Simulation summary

Task: estimate the AM05 result for a Sn atom occupying an Ag lattice site in L12 Pt3Ag (space group Pm-3m, no. 221) (1 out of 8).
Answer: density of states within about 0.4 eV of the Fermi level 0.876 states/eV per atom

Q: What does DFT-PBEsol give for a neutral Ba vacancy in Ba2ZnGa4Ge3 (space group P-4m2) (30-atom cell)?
A: The density of states within about 0.4 eV of the Fermi level is 0.328 states/eV per atom.

Task: estimate the AM05 result for Ru3Rh2CoAl6 (space group C2/m, no. 12) (remark: doubtful: the average over energy may be far from the value at the Fermi level itself, and can even change the other way).
Answer: density of states within about 0.4 eV of the Fermi level 0.502 states/eV per atom

Task: estimate the DFT-PBEsol result for Rh3Sn (space group Fmmm, no. 69) (remark: doubtful: it relaxed to a cell whose proportions differ from the given one's by over 8%).
Answer: density of states within about 0.4 eV of the Fermi level 1.081 states/eV per atom, shear modulus (Hill average) 91.29 GPa, Young's modulus (Hill average) 242.2 GPa, elastic constant C11 324.1 GPa, elastic constant C12 180.8 GPa and elastic constant C13 188.5 GPa

Q: What does r2SCAN-L give for a neutral Bi vacancy (site 2 of 2) in ZrPd12Bi3 (space group P4/mmm) (32-atom cell)?
A: The density of states within about 0.4 eV of the Fermi level is 0.493 states/eV per atom.

Q: What does vdW-DF2 give for WMoRuCo5 (space group Amm2, no. 38)?
A: The density of states within about 0.4 eV of the Fermi level is 0.909 states/eV per atom.

Task: estimate the DFT (r2SCAN) result for a Cu atom occupying an Ag lattice site (next to 6 Ag and 6 Pt) in Pt2Ag3 (space group R-3m, no. 166) (1 out of 21).
Answer: density of states within about 0.4 eV of the Fermi level 0.377 states/eV per atom

Task: estimate the MVS result for WV2IrO8 (space group Imm2).
Answer: density of states within about 0.4 eV of the Fermi level 0.292 states/eV per atom, spin polarisation near the Fermi level 91.90 % and largest spin moment on one atom 1.602 μB

Q: What does GAM give for Ti6NiAg3Al2 (space group I4mm, no. 107)?
A: The density of states within about 0.4 eV of the Fermi level is 1.145 states/eV per atom.

Task: estimate the DFT (r2SCAN) result for a neutral N vacancy (site 3 of 4) in TaNb4CN4 (space group I4mm, no. 107) (50 atoms/cell) (remark: doubtful: the average over energy may be far from the value at the Fermi level itself, and can even change the other way).
Answer: density of states within about 0.4 eV of the Fermi level 0.348 states/eV per atom

Task: estimate the MN15-L result for a Te atom occupying a Se lattice site (site 1 of 4) in 4H-NbSe2 (space group P-6m2, no. 187) (4.17% Te doping).
Answer: density of states within about 0.4 eV of the Fermi level 0.731 states/eV per atom

Task: estimate the MN12-SX result for ZrNi2Si2 (space group I4/mmm, no. 139).
Answer: density of states within about 0.4 eV of the Fermi level 0.391 states/eV per atom

Q: What does r2SCAN+D3(BJ) give for Hf3Zr2N5 (space group I4/mmm, no. 139)?
A: The density of states within about 0.4 eV of the Fermi level is 0.316 states/eV per atom.

Q: What does hybrid DFT (HSE06) give for Zr6MnInBi (space group P-6, no. 174)?
A: The density of states within about 0.4 eV of the Fermi level is 0.738 states/eV per atom.

Task: estimate the r2SCAN+SOC result for a Cd atom occupying a Ga lattice site in Sr3Ga2As4 (space group C2/m, no. 12) (1 out of 6).
Answer: density of states within about 0.4 eV of the Fermi level 0.226 states/eV per atom

Task: estimate the r2SCAN+SOC result for a Ti atom occupying a Zr lattice site (8-fold site) in Zr5Ga3 (space group P63/mcm, no. 193) (1 out of 20).
Answer: density of states within about 0.4 eV of the Fermi level 0.879 states/eV per atom